- amorphous indium gallium zinc oxide with an atomic ratio of In:Ga:Zn = 1:1:2, H atom (neighbours Zn at 1.64 Å (which has 3 O), Zn at 1.84 Å (4 O); nearest O at 2.31 and 2.56 Å) at an O vacancy holding one H (charge 0; as H on metal; the missing O was bonded to 1 In, 1 Ga and 2 Zn; nearest metals In at 2.0 Å, In at 2.0 Å, Zn at 2.1 Å, Ga at 2.6 Å and Zn at 3.3 Å): DFT-r2SCAN (remark: not checked against measurements; a learned potential made the glass; it may ionize in a larger cell; this form is never the stable one in HSE06) ¹H a_iso 15.1 MHz, principal value of A(¹H) with the smallest magnitude 14.3 MHz, principal ¹H hyperfine coupling constant of intermediate magnitude 14.7 MHz, ¹H A-tensor principal value (largest by absolute value) 16.4 MHz
- amorphous ternary oxide containing gallium and zinc in a mole ratio of 1 to 1, H atom (neighbours Ga at 1.61 Å (which has 3 O), Zn at 1.86 Å (3 O); nearest O at 2.63 and 2.66 Å) at an O vacancy holding one H (charge 0; as H on metal; the missing O was bonded to 2 Ga and 2 Zn; nearest metals Ga at 1.8 Å, Ga at 1.8 Å, Zn at 2.3 Å, Zn at 2.3 Å and Zn at 3.5 Å): DFT-r2SCAN (remark: not checked against measurements; a learned potential made the glass; this form is never the stable one in HSE06) ¹H a_iso 82.8 MHz, principal value of A(¹H) with the smallest magnitude 78.4 MHz, principal ¹H hyperfine coupling constant of intermediate magnitude 79.9 MHz, ¹H A-tensor principal value (largest by absolute value) 90.1 MHz
- a-InGaZnO₄ at a low density of 5.53 g/cm³, H atom (neighbours Zn at 1.69 Å (which has 3 O), In at 2.21 Å (5 O); nearest O at 2.69 and 2.71 Å) at an O vacancy holding one H (charge 0; as H on metal; the missing O was bonded to 1 In, 1 Ga and 1 Zn; nearest metals Zn at 1.8 Å, In at 2.4 Å, Ga at 2.8 Å, In at 3.2 Å and Zn at 3.4 Å): DFT-r2SCAN (remark: not checked against measurements; a learned potential made the glass; it may ionize in a larger cell; this form is never the stable one in HSE06) ¹H a_iso 31.8 MHz, principal value of A(¹H) with the smallest magnitude 29.9 MHz, principal ¹H hyperfine coupling constant of intermediate magnitude 30.4 MHz, ¹H A-tensor principal value (largest by absolute value) 35.0 MHz
- amorphous In-Ga-Zn oxide (In:Ga:Zn = 5:1:3), H atom (neighbours Ga at 1.68 Å (which has 3 O), In at 2.13 Å (5 O); nearest O at 2.74 and 2.75 Å) at an O vacancy holding one H (charge 0; as H on metal; the missing O was bonded to 2 In, 1 Ga and 1 Zn; nearest metals Ga at 2.0 Å, In at 2.1 Å, In at 2.2 Å, Zn at 2.4 Å and In at 3.4 Å): LAK on r²SCAN geometries (remark: not checked against measurements; a learned potential made the glass; this form is never the stable one in HSE06) ¹H a_iso 79.9 MHz, principal value of A(¹H) with the smallest magnitude 73.9 MHz, principal ¹H hyperfine coupling constant of intermediate magnitude 76.1 MHz, ¹H A-tensor principal value (largest by absolute value) 89.6 MHz
- amorphous ternary oxide containing gallium and zinc in a mole ratio of 1 to 5, H atom (neighbours Zn at 1.59 Å (which has 3 O), Zn at 1.72 Å (3 O); nearest O at 2.45 and 2.66 Å) at interstitial H (charge 0; as H on metal; nearest metals Zn at 1.6 Å, Zn at 1.7 Å, Zn at 2.6 Å, Zn at 2.7 Å and Ga at 3.3 Å): HSE06 on r²SCAN geometries (remark: a learned potential made the glass; the structure isn't a minimum in HSE06; this form is never the stable one in HSE06) ¹H a_iso 505 MHz, principal value of A(¹H) with the smallest magnitude 503 MHz, principal ¹H hyperfine coupling constant of intermediate magnitude 505 MHz, ¹H A-tensor principal value (largest by absolute value) 508 MHz
- amorphous Ga-Zn oxide (Ga:Zn = 2:1), H atom (neighbours Ga at 1.60 Å (which has 3 O), Ga at 2.00 Å (3 O); nearest O at 2.62 and 2.83 Å) at an O vacancy holding one H (charge 0; as H on metal; the missing O was bonded to 3 Ga; nearest metals Ga at 1.6 Å, Ga at 2.1 Å, Ga at 2.1 Å, Zn at 3.4 Å and Ga at 3.5 Å): DFT-r2SCAN (remark: not checked against measurements; a learned potential made the glass; this form is never the stable one in HSE06) ¹H a_iso 75.8 MHz, principal value of A(¹H) with the smallest magnitude 65.4 MHz, principal ¹H hyperfine coupling constant of intermediate magnitude 67.1 MHz, ¹H A-tensor principal value (largest by absolute value) 94.9 MHz
- amorphous In-Ga-Zn oxide (In:Ga:Zn = 1:1:4), H atom (neighbours Zn at 1.73 Å (which has 4 O), Zn at 2.02 Å (5 O); nearest O at 2.45 and 2.50 Å) with the most spin in its sphere at interstitial H (charge 0; as H on metal; nearest metals Zn at 1.7 Å, Zn at 2.0 Å, Zn at 3.0 Å, Zn at 3.2 Å and In at 3.3 Å): HSE06 on r²SCAN geometries (remark: a learned potential made the glass; the structure isn't a minimum in HSE06; this form is never the stable one in HSE06) ¹H a_iso 956 MHz, principal value of A(¹H) with the smallest magnitude 954 MHz, principal ¹H hyperfine coupling constant of intermediate magnitude 955 MHz, ¹H A-tensor principal value (largest by absolute value) 958 MHz
- amorphous ternary oxide containing indium and zinc in a mole ratio of 5 to 1, H atom (neighbours Zn at 1.77 Å (which has 3 O), In at 1.95 Å (5 O); nearest O at 2.74 and 2.82 Å; H at 1.74 Å) at an O vacancy holding two H (charge +1; as two H on metals; the missing O was bonded to 4 In and 1 Zn; nearest metals Zn at 1.9 Å, In at 2.4 Å, In at 2.6 Å, In at 2.8 Å and In at 2.8 Å): DFT-r2SCAN (remark: a learned potential made the glass; the structure isn't a minimum in HSE06; this form is never the stable one in HSE06) ¹H a_iso 405 MHz, principal value of A(¹H) with the smallest magnitude 402 MHz, principal ¹H hyperfine coupling constant of intermediate magnitude 403 MHz, ¹H A-tensor principal value (largest by absolute value) 410 MHz
- amorphous In-Ga-Zn oxide (In:Ga:Zn = 1:3:2), H atom (neighbours Zn at 1.79 Å (which has 4 O), Ga at 1.95 Å (5 O); nearest O at 2.37 and 2.49 Å) at interstitial H (charge 0; as H on metal; nearest metals Zn at 1.8 Å, Ga at 1.9 Å, Ga at 2.8 Å, Ga at 2.8 Å and Zn at 3.1 Å): LAK on r²SCAN geometries (remark: a learned potential made the glass; this form is never the stable one in HSE06) ¹H a_iso 721 MHz, principal value of A(¹H) with the smallest magnitude 719 MHz, principal ¹H hyperfine coupling constant of intermediate magnitude 720 MHz, ¹H A-tensor principal value (largest by absolute value) 725 MHz
- amorphous indium gallium zinc oxide with an atomic ratio of In:Ga:Zn = 2:1:3, H atom (neighbours In at 1.93 Å (which has 5 O), In at 2.00 Å (5 O); nearest O at 2.54 and 2.59 Å) at an O vacancy holding one H (charge 0; as H on metal; the missing O was bonded to 3 In and 1 Zn; nearest metals In at 2.0 Å, In at 2.1 Å, Zn at 2.4 Å, Zn at 3.2 Å and Zn at 3.2 Å): HSE06 on r²SCAN geometries (remark: not checked against measurements; a learned potential made the glass; it may ionize in a larger cell; this form is never the stable one in HSE06) ¹H a_iso 12.5 MHz, principal value of A(¹H) with the smallest magnitude 11.7 MHz, principal ¹H hyperfine coupling constant of intermediate magnitude 11.8 MHz, ¹H A-tensor principal value (largest by absolute value) 14.0 MHz
- amorphous ternary oxide containing indium and gallium in a mole ratio of 1 to 5, H atom (neighbours Ga at 1.75 Å (which has 3 O); nearest O at 2.58 and 2.80 Å; H at 0.936 Å) at an O vacancy holding two H (charge +1; as H2; the missing O was bonded to 1 In and 2 Ga; nearest metals Ga at 1.9 Å, Ga at 2.2 Å, In at 2.4 Å, Ga at 3.3 Å and Ga at 3.6 Å): HSE06 on r²SCAN geometries (remark: not checked against measurements; a learned potential made the glass; this form is never the stable one in HSE06) ¹H a_iso 180 MHz, principal value of A(¹H) with the smallest magnitude 161 MHz, principal ¹H hyperfine coupling constant of intermediate magnitude 161 MHz, ¹H A-tensor principal value (largest by absolute value) 219 MHz
- amorphous In-Ga-Zn oxide (In:Ga:Zn = 5:1:6), H atom (nearest O at 0.972 and 2.65 Å; its O has Zn at 2.05 Å (which has 4 O), In at 2.30 Å (5 O), In at 2.33 Å (5 O)) at an O vacancy holding two H (charge +1; as one H on metal and a hydroxyl; the missing O was bonded to 2 In and 1 Ga; nearest metals Ga at 1.9 Å, In at 2.4 Å, In at 2.5 Å, Zn at 3.2 Å and Zn at 3.7 Å): LAK on r²SCAN geometries (remark: not checked against measurements; a learned potential made the glass; this form is never the stable one in HSE06) ¹H a_iso -21.4 MHz, principal value of A(¹H) with the smallest magnitude 6.6 MHz, principal ¹H hyperfine coupling constant of intermediate magnitude -32.1 MHz, ¹H A-tensor principal value (largest by absolute value) -38.8 MHz